With DFT (r2SCAN), we obtain for Sr3Ga8 intermetallic (Immm, orthorhombic) an electrical resistivity due to phonon scattering at 300 K in the direction of highest conductivity (r²SCAN plus any spin-orbit coupling correction) of 22.71 μΩ·cm. Calculations on ScRuGe (scandium ruthenium germanide) (P-62m, hexagonal) with DFT (r2SCAN) yield an electrical resistivity due to phonon scattering at 300 K in the direction of highest conductivity (r²SCAN plus any spin-orbit coupling correction) of 28.50 μΩ·cm. With DFT (r2SCAN), we obtain for silver subfluoride (Ag2F) (P-3m1) an electrical resistivity due to phonon scattering at 300 K in the direction of highest conductivity (r²SCAN plus any spin-orbit coupling correction) of 10.87 μΩ·cm. Calculations on Sc3InO (scandium indium oxide) (Pm-3m, cubic) with DFT (r2SCAN) yield an electrical resistivity due to phonon scattering at 300 K in the direction of highest conductivity (r²SCAN plus any spin-orbit coupling correction) of 33.13 μΩ·cm. With DFT (r2SCAN), we obtain for Zr5N6 (C2/m) an electrical resistivity due to phonon scattering at 300 K in the direction of highest conductivity (r²SCAN plus any spin-orbit coupling correction) of 36.92 μΩ·cm. With DFT (r2SCAN), we obtain for Ti4AgIn (Cmmm) an electrical resistivity due to phonon scattering at 300 K in the direction of highest conductivity (r²SCAN plus any spin-orbit coupling correction) of 34.04 μΩ·cm. Calculations on Zr4InN (zirconium indium nitride) (P2/m, monoclinic) with DFT (r2SCAN) yield an electrical resistivity due to phonon scattering at 300 K in the direction of highest conductivity (r²SCAN plus any spin-orbit coupling correction) of 59.14 μΩ·cm. With DFT (r2SCAN), we obtain for Sc2InS (scandium indium sulfide) (R-3m, rhombohedral) an electrical resistivity due to phonon scattering at 300 K in the direction of highest conductivity (r²SCAN plus any spin-orbit coupling correction) of 25.12 μΩ·cm. Calculations on Ag3Cd2 intermetallic (Fdd2, orthorhombic) with DFT (r2SCAN) yield an electrical resistivity due to phonon scattering at 300 K in the direction of highest conductivity (r²SCAN plus any spin-orbit coupling correction) of 5.52 μΩ·cm. Calculations on DyAl2Si2 (dysprosium aluminum silicide) (P-3m1, trigonal) with DFT (r2SCAN) yield an electrical resistivity due to phonon scattering at 300 K in the direction of highest conductivity (r²SCAN plus any spin-orbit coupling correction) of 10.46 μΩ·cm. Calculations on Ti5CN4 (R-3m) with DFT (r2SCAN) yield an electrical resistivity due to phonon scattering at 300 K in the direction of highest conductivity (r²SCAN plus any spin-orbit coupling correction) of 18.84 μΩ·cm. With DFT (r2SCAN), we obtain for CaMgPd intermetallic (Pnma, orthorhombic) an electrical resistivity due to phonon scattering at 300 K in the direction of highest conductivity (r²SCAN plus any spin-orbit coupling correction) of 8.49 μΩ·cm. With DFT (r2SCAN), we obtain for Ca2Pd6As2P3 (I4/mmm, tetragonal) an electrical resistivity due to phonon scattering at 300 K in the direction of highest conductivity (r²SCAN plus any spin-orbit coupling correction) of 37.28 μΩ·cm. Calculations on LaRh2Ge2 (lanthanum rhodium germanide) (I4/mmm, tetragonal) with DFT (r2SCAN) yield an electrical resistivity due to phonon scattering at 300 K in the direction of highest conductivity (r²SCAN plus any spin-orbit coupling correction) of 12.99 μΩ·cm. Calculations on Sc3Se4 (scandium selenide) (Cmmm, orthorhombic) with DFT (r2SCAN) yield an electrical resistivity due to phonon scattering at 300 K in the direction of highest conductivity (r²SCAN plus any spin-orbit coupling correction) of 27.19 μΩ·cm. With DFT (r2SCAN), we obtain for MgZrAg intermetallic (P4/nmm, tetragonal) an electrical resistivity due to phonon scattering at 300 K in the direction of highest conductivity (r²SCAN plus any spin-orbit coupling correction) of 9.29 μΩ·cm.